{"compound": "Sc5Sn2Sb", "space_group": "I4/mcm", "system": "neutral H interstitial, 32-atom cell, from the pure elements", "method": "DFT-PBEsol", "E_f [eV]": -1.14}
{"compound": "W3Mo intermetallic", "space_group": "I4/mmm, tetragonal", "system": "neutral tungsten monovacancy (site 3 of 3), 32-atom supercell, W-rich conditions", "method": "PET-MAD-S 1.6 (machine-learned potential)", "E_f [eV]": 3.54}
{"compound": "In5Ga2As7 (indium gallium arsenide)", "space_group": "I-4m2, tetragonal", "system": "neutral arsenic monovacancy (site 2 of 4), 28-atom supercell, elemental reference states", "method": "DFT-HSE06", "remark": "doubtful: it includes the strain energy of another functional's geometry", "E_f [eV]": 2.94}
{"compound": "Ag5Pb2O6 (silver lead oxide)", "space_group": "P-31m, trigonal", "system": "neutral interstitial carbon atom, 26-atom supercell, elemental reference states", "method": "BEEF-vdW", "remark": "doubtful: it includes the strain energy of another functional's geometry", "E_f [eV]": 1.78}
{"compound": "BaRh6Ge4 (barium rhodium germanide)", "space_group": "P-6m2, hexagonal", "system": "neutral rhodium on the germanium site (9-fold site), 33-atom supercell, elemental reference states", "method": "MACE-MPA-0 (machine-learned potential)", "E_f [eV]": 3.03}
{"compound": "KNa2YI6 (potassium sodium yttrium iodide)", "space_group": "R3, rhombohedral", "system": "neutral interstitial hydrogen atom, 30-atom supercell, elemental reference states", "method": "DFT (LDA)", "remark": "doubtful: it includes the strain energy of another functional's geometry", "E_f [eV]": 1.69}
{"compound": "TaAl intermetallic", "space_group": "P6_3/mmc, hexagonal", "system": "neutral native tantalum interstitial, 36-atom supercell, Ta-rich conditions", "method": "r2SCAN+SOC", "remark": "doubtful", "E_f [eV]": 3.90}
{"compound": "Ta3W3B4 (tantalum tungsten boride)", "space_group": "C2, monoclinic", "system": "neutral boron monovacancy (site 2 of 3), 30-atom supercell, elemental reference states", "method": "SOGGA11", "remark": "doubtful: it includes the strain energy of another functional's geometry", "E_f [eV]": 1.61}
{"compound": "Y9In3O2", "space_group": "P-3m1", "system": "neutral Y vacancy (14-fold site), 28-atom cell, from the pure elements", "method": "DFT-PBEsol", "E_f [eV]": 1.43}
{"compound": "HfCu8In3 intermetallic", "space_group": "P1, triclinic", "system": "neutral indium on the copper site (site 2 of 4), 36-atom supercell, elemental reference states", "method": "r2SCAN+SOC", "remark": "doubtful: it includes the strain energy of another functional's geometry", "E_f [eV]": 1.31}
{"compound": "TaNb7P8", "space_group": "Amm2", "system": "neutral Ta-on-Nb antisite (site 2 of 5), 32-atom cell, from the pure elements", "method": "DFT-r2SCAN", "E_f [eV]": 0.17}
{"compound": "CaRh2Ge2 (calcium rhodium germanide)", "space_group": "I4/mmm, tetragonal", "system": "neutral native germanium interstitial, 25-atom supercell, elemental reference states", "method": "AM05", "remark": "doubtful: it includes the strain energy of another functional's geometry", "E_f [eV]": 3.19}
{"compound": "Ti2Ni9Sb (titanium nickel antimonide)", "space_group": "P4/mmm, tetragonal", "system": "neutral interstitial boron atom, 48-atom supercell, elemental reference states", "method": "DFT (LDA)", "remark": "doubtful: it includes the strain energy of another functional's geometry", "E_f [eV]": -0.38}
{"compound": "Nb6O", "space_group": "C2/m", "system": "neutral O vacancy, 28-atom cell, Nb-rich", "method": "PET-OMat-S (machine-learned potential)", "E_f [eV]": 0.24}
{"compound": "Zr10Ga3Bi3 intermetallic", "space_group": "P-62m, hexagonal", "system": "neutral bismuth monovacancy, 32-atom supercell, elemental reference states", "method": "DFT-PBEsol", "E_f [eV]": 3.23}
{"compound": "RuFe2Ga intermetallic", "space_group": "F-43m, cubic", "system": "neutral ruthenium monovacancy, 32-atom supercell, elemental reference states", "method": "PET-OMat-S (machine-learned potential)", "E_f [eV]": 0.65}
{"compound": "Hf6PdAs2", "space_group": "P31m", "system": "neutral Hf interstitial, 27-atom cell, from the pure elements", "method": "DFT-HSE06", "remark": "doubtful: it includes the strain energy of another functional's geometry", "E_f [eV]": 4.18}
{"compound": "MgPb6S7", "space_group": "P-1", "system": "neutral Pb vacancy (site 2 of 3), 28-atom cell, from the pure elements", "method": "rev-vdW-DF2", "remark": "doubtful: it includes the strain energy of another functional's geometry", "E_f [eV]": 2.53}
{"compound": "In2PSb", "space_group": "P3m1", "system": "neutral P vacancy (site 1 of 3), 36-atom cell, from the pure elements", "method": "vdW-DF3-opt2", "remark": "doubtful: it includes the strain energy of another functional's geometry", "E_f [eV]": 1.33}
{"compound": "Ga4AsSb3", "space_group": "P-4m2", "system": "neutral As interstitial, 32-atom cell, from the pure elements", "method": "PET-OMat-S (machine-learned potential)", "E_f [eV]": 2.32}
{"compound": "Sr2LuBiO6 (strontium lutetium bismuth oxide)", "space_group": "C2/m, monoclinic", "system": "neutral lutetium on the strontium site, 30-atom supercell, elemental reference states", "method": "DFT-r2SCAN", "E_f [eV]": -1.06}
{"compound": "Au2AgTe4", "space_group": "C2/c", "system": "neutral Au-on-Ag antisite, 28-atom cell, from the pure elements", "method": "DFT-PBEsol", "E_f [eV]": -0.11}
{"compound": "C3 Cr1 N1 Ti3", "space_group": "Cm, monoclinic", "system": "neutral nitrogen monovacancy, 32-atom supercell, elemental reference states", "method": "MACE-MPA-0 (machine-learned potential)", "remark": "doubtful", "E_f [eV]": 1.35}
{"compound": "CaNi2Ga intermetallic", "space_group": "P6_3/mmc, hexagonal", "system": "neutral nickel monovacancy, 32-atom supercell, elemental reference states", "method": "DFT-HSE06", "remark": "doubtful: it includes the strain energy of another functional's geometry", "E_f [eV]": 0.73}
{"compound": "LaCu2F8 (lanthanum copper fluoride)", "space_group": "I422, tetragonal", "system": "neutral copper monovacancy, 33-atom supercell, elemental reference states", "method": "SevenNet-0 (machine-learned potential)", "E_f [eV]": 4.99}
{"compound": "LaPdGa5", "space_group": "P4/mmm", "system": "neutral Pd vacancy, 28-atom cell, from the pure elements", "method": "PET-OMAD-S (machine-learned potential)", "E_f [eV]": 2.54}
{"compound": "Ti2Zr2MoC5 (titanium zirconium molybdenum carbide)", "space_group": "R3m, rhombohedral", "system": "neutral carbon monovacancy (site 3 of 5), 40-atom supercell, elemental reference states", "method": "DFT-r2SCAN", "E_f [eV]": 1.28}
{"compound": "Cd2 S1 Se4 Zn3", "space_group": "C2, monoclinic", "system": "neutral zinc on the cadmium site, 40-atom supercell, elemental reference states", "method": "r2SCAN+D3(BJ)", "E_f [eV]": -0.16}
{"compound": "HfZrCSb", "space_group": "P-3m1", "system": "neutral C interstitial, 32-atom cell, from the pure elements", "method": "SG4", "remark": "doubtful: it includes the strain energy of another functional's geometry", "E_f [eV]": 1.91}
{"compound": "Ir4Ga3Al intermetallic", "space_group": "P4/mmm, tetragonal", "system": "neutral aluminum on the gallium site (site 1 of 2), 32-atom supercell, elemental reference states", "method": "MS-PBEl", "remark": "doubtful: it includes the strain energy of another functional's geometry", "E_f [eV]": -1.09}
{"compound": "La2Ni4AgP3 (lanthanum nickel silver phosphide)", "space_group": "P-4m2, tetragonal", "system": "neutral lanthanum monovacancy, 30-atom supercell, elemental reference states", "method": "optB88-vdW", "remark": "doubtful: it includes the strain energy of another functional's geometry", "E_f [eV]": 3.93}
{"compound": "Sr3Nb2O7 (strontium niobium oxide)", "space_group": "I4/mmm, tetragonal", "system": "neutral oxygen monovacancy (site 1 of 3), 24-atom supercell, elemental reference states", "method": "BEEF-vdW", "remark": "doubtful: it includes the strain energy of another functional's geometry", "E_f [eV]": 6.47}